We ran HSE06 on triclinic Hf₁₂TeS₃ in P1 and found that its volume is 19.8 Å³/atom.